## gaseous CoCp(CO)(NCMe), name: (acetonitrile)(carbonyl)(cyclopentadienyl)cobalt
ωB97M-V//ωB97X-D3(BJ) results
remark: a ground state's spin is unsure
change in the cation's energy on relaxing from the neutral's geometry: -0.24 eV

## a-HfO2 terminated by OH at an areal density of 6.7 nm⁻², band of the O-H stretch of hydrogen-bonded OH bonded to two Hf (one mode per cell) at the reacting site before the step O-H* + SiMe3(NMe2) → O-SiMe3* + HNMe2, 1.2 nm² cell
r2SCAN+rVV10 results
remark: not checked against measurements; one small patch, and a learned potential made the glass
infrared intensity (per cell, field normal to the surface): 7.5 km/mol

## bare Ge(111), with adatoms and rest atoms (2×2), etch step F2(g) → 2 F (each on 1 Ge) (F2 breaking its F-F bond), 1.66 nm² cell
r2SCAN+rVV10 results
remark: its k-points omit Γ, so the gap may be too wide
highest occupied level of the slab (before the step, relative to vacuum): -4.79 eV
lowest unoccupied level of the slab (before the step, relative to vacuum): -4.20 eV

## strontium-doped Hf0.5Zr0.5O2, antipolar orthorhombic phase (Pbca), 3.12% of cation sites doped, 1.56% of oxygen sites vacant as compensation, clamped to the polar phase's (111) plane at +1% biaxial strain, in its own lowest orientation, one quasi-random Zr16Hf15SrO63 cell
r2SCAN+rVV10 results
effective coordination number of O: 3.4
mean bond length of O: 2.145 Å

## InGaZnO4 (R3m) with Y on 11.1% of the Ga sites (1.4×10²¹ cm⁻³), crystal with Ga and Zn in separate layers, periodic array of neutral dopants, at the undoped r2SCAN lattice, site symmetry m
r²SCAN results
remark: not checked against measurements; the cell's shape limits the site symmetry
mean nearest-neighbor distance of Y: 2.140 Å
shortest nearest-neighbor distance of Y: 2.110 Å
longest nearest-neighbor distance of Y: 2.194 Å
displacement of Y from the lattice site: 0.06 Å
mean nearest-neighbor distance of the replaced atom in the undoped host: 1.932 Å

## an N vacancy near the interface of SiO2 on the polar faces of GaN, 0.7 Å into the GaN from interface 2, the N face, (000-1), of GaN against SiO2, at a site bonded to 3 Ga + 1 Si, Fermi level at the VBM of GaN, against N2 molecules
r²SCAN results
remark: one site in one model; not checked against measurements
formation energy (charge 0): 4.43 eV
formation energy (charge -1): 6.75 eV

## freestanding (211)-oriented antipolar Pbca ZrO2 thin film with a thickness of 5 cation layers, indexed on a 10.1 × 5.3 × 5.1 Å cell, with 4 × (O replaced by NH) on each face per 91 Å² cell
r2SCAN+rVV10 results
remark: not checked against measurements
mean bond length in cation layer 1 (counted from the surface, mean of both faces): 2.147 Å
mean bond length in cation layer 2 (counted from the surface, mean of both faces): 2.150 Å
mean bond length in cation layer 3 (counted from the surface, mean of both faces): 2.150 Å

## TaBr5* → TaBr4* + Br* on H-precovered, Si-terminated TaSi2(10-12) (13.8 H/nm²), 1.53 nm² cell
harmonic transition-state theory on optB88-vdW//rev-vdW-DF2 results
remark: the same calculation in rev-vdW-DF2 missed its lab check on clean surfaces' barriers; it may split as it lands; may be too fast, as any rise to the separated fragments isn't counted
log10 of the forward rate constant in s⁻¹ (200 °C): 4.8
log10 of the forward rate constant in s⁻¹ (300 °C): 6.1
log10 of the forward rate constant in s⁻¹ (400 °C): 7.0

## clean Mo(110), surface Mo atom (bonded to H and 10 Mo, and to Si of the adsorbate; level with the adsorbate-free surface's top heavy atom; one of 2 alike) beside reacted SiH3 (split into SiH (on Mo) and 2 × H (on Mo)), coverage 0.89 per nm²
RPBE ΔSCF on r2SCAN+rVV10 geometries results
remark: its lab check passed, but had no case like this; other products may be lower
core-level Mo 3d5/2 binding energy (from the Fermi level, calibrated to one measured line): 227.68 eV
core-level Mo 3d5/2 binding-energy shift (relative to the substrate's own line): -0.21 eV

## gaseous MnH2, name: manganese dihydride
G0W0@ωB97X-D3(BJ)//ωB97X-D3(BJ) results
remark: not checked against measurements
binding energy of occupied level 1 (counted from the highest, with levels of like energy grouped): 9.8 eV
binding energy of occupied level 2 (counted from the highest, with levels of like energy grouped): 10.9 eV
binding energy of occupied level 3 (counted from the highest, with levels of like energy grouped): 11.7 eV
binding energy of occupied level 4 (counted from the highest, with levels of like energy grouped): 13.6 eV
binding energy of occupied level 5 (counted from the highest, with levels of like energy grouped): 14.0 eV
binding energy of occupied level 6 (counted from the highest, with levels of like energy grouped): 14.1 eV

## wet-etch step in which aqueous HF2⁻ and NH4⁺ together break the Ge-Si bond of the SiGe model Ge(OH)3-SiH3, 3 further explicit waters, etchant at 1 mol/L, its parts already together, associative path
PBE0-D3(BJ)/SMD//B3LYP-D4 results
remark: this method missed its lab check; the change with temperature is unreliable; ωB97M-V's barriers for Ge and SiGe are far above those from measured etch rates
log10 of the Eyring rate per bond in s⁻¹ (80 °C, 1 mol/L of preassociated etchant): -11.7

## reactant complex (RC) of the protolysis Ta(NH2)Br4(g) + NH3(g) → Ta(NH2)2Br3(g) + HBr(g), singlet
ωB97M-V//ωB97X-D3(BJ) results
remark: not checked against measurements
enthalpy at 298 K relative to the separated reactants: -100.2 kJ/mol

## otherwise hydrogen-covered silicon (110) face, band of the Si-H stretch of SiH2 bonded to Cl and Ge (the higher in wavenumber of 2 such; one mode per cell) at the reacting site after the step SiH2Cl2(g) → SiH2Cl* + Cl* (at two bonded surface atoms (bare Si and bare Ge)), 1.3 nm² cell
r2SCAN+rVV10 results
remark: the product may have lower forms
mean length of the stretching bonds: 1.476 Å
Cartesian force constant between the bond's two atoms (along the bond): 17.4 eV/Å²

## amorphous phase of In-Ga-Zn-O with 3:1:1 cation stoichiometry, O atom (bonded to 1 In, 1 Ga and 2 Zn; to 1 In, 1 Ga and 1 Zn without the defect; 2.96 Å from the defect) at an O vacancy with one H 2.7 Å away (charge -1; as H on metal; the missing O was bonded to 2 In and 1 Ga; the metals nearest to the vacant site are In at 1.5 Å, Ga at 1.7 Å, In at 2.9 Å, Zn at 3.2 Å and In at 3.3 Å)
LAK on r2SCAN geometries results
remark: such values missed their lab check; a learned potential made the glass; metals trap two of the electrons, and in HSE06 such forms are almost never as stable as charge +1; includes a lasting rearrangement of the glass
quadrupole coupling C_Q of ¹⁷O: 4.38 MHz

## cubic boron nitride, vacancy–carbon complex (v_B–C_N), charge 0, spin 1, about C3v symmetry, nucleus: B with 4 N at 1.53 to 1.58 Å, 1.53 Å from the atom with the most spin, mean of 6 alike
r2SCAN on HSE06 geometries results
net spin on the atom (in its Voronoi cell): -0.005 electrons

## tungsten hemicarbide [P-31m], Hf solute, rich limits set by the pure elements or spontaneous vacancies, ignoring other compounds
optB86b-vdW on r2SCAN geometries results
remark: the same calculation in r2SCAN missed its lab check
equilibrium activation energy of diffusion by W vacancies, from its most stable site (W-rich): 4.64 eV
equilibrium activation energy of diffusion by W vacancies, from its most stable site (C-rich): 4.57 eV

## α-diarsenic triselenide, rhodium dopant on an arsenic site (Rh_As), on the 4e site with 3 Se neighbours at a mean 2.42 Å
DD-RSH-CAM results
distance from the Rh atom to its nearest neighbour, As (charge -4): 2.35 Å
displacement of the Rh atom from the lattice site (charge -4): 1.33 Å

## amorphous SiO2 on amorphous InGaZnO4, added N atom (bonded to 1 O at 1.43 Å, 1 Si at 1.83 Å and 2 In at 2.12 to 2.13 Å; 1.9 Å into the amorphous InGaZnO4 from the interface) at an O vacancy with 2 N in place of 2 O beside it (charge +2; 1.1 Å into the amorphous InGaZnO4 from the interface) in a stack
PBEsol ΔSCF on HSE06 geometries results
remark: atoms' shifts narrowly missed their lab check; one small model of the interface; includes a wider rearrangement of the stack; an unsure alignment
core-level N 1s binding energy (from the valence band maximum of amorphous InGaZnO4, calibrated to one measured line): 397.78 eV

## (10-10) surface of GaN, capped with one OH per top-layer Ga and one H per top-layer N, after uptake of 6.1 HF per nm², 0.99 nm² cell
r2SCAN+rVV10 results
remark: a rebuilt layer, which a real surface needn't reach
mean Bader charge before the modification (surface Ga bonded to 2 F of the added atoms): 1.75 e
mean Bader charge after the modification (surface Ga bonded to 2 F of the added atoms): 1.86 e
mean length of the intact back bonds to N before the modification (surface Ga bonded to 2 F of the added atoms): 1.946 Å
mean length of the intact back bonds to N after the modification (surface Ga bonded to 2 F of the added atoms): 1.982 Å

## additional Cl atom in a-Ti37Al27C36, mean over cells, at the most stable site
r²SCAN results
remark: a most stable site has a host atom moved to another place, and a lower one may have been missed; a learned potential made the glass
coordination number of Cl: 4.7

## 4H-SiC [P63mc], Ca on Si's site, 4H polytype, charge 0, spin 1, on the quasi-cubic site of Si, about Cs symmetry
PBEsol on HSE06 geometries results
net spin on all the C atoms: 1.73 electrons
net spin on all the Ca atoms: 0.14 electrons
net spin on all the Si atoms: 0.13 electrons

## w-aluminium nitride, scandium–calcium complex (Sc_Al–Ca_Al), charge +1, spin 1, about Cs symmetry, nucleus: Ca with 5 N at 2.18 to 2.75 Å, part of the defect, 2.22 Å from the atom with the most spin
r2SCAN on HSE06 geometries results
remark: the isotropic part lacks core polarization
isotropic ⁴³Ca hyperfine coupling a: -15.5 MHz
axial ⁴³Ca hyperfine coupling b (A∥ = a + 2b): -3.33 MHz

## gas-phase silylation Sc(acac)3 + SiH4 → Sc(SiH3)(acac)2 + Hacac, Hacac: acetylacetone (enol), acac: acetylacetonate
r2SCAN-D4//ωB97X-D3(BJ) results
remark: not checked against measurements
reaction enthalpy at 298 K: 241.8 kJ/mol

## the reaction AlI* + H* → Al* + HI* on Al-terminated D023-ZrAl3(110)
r2SCAN+rVV10//rev-vdW-DF2 results
remark: this method puts whole depositions too far uphill
reaction energy (each species adsorbed separately): 1.64 eV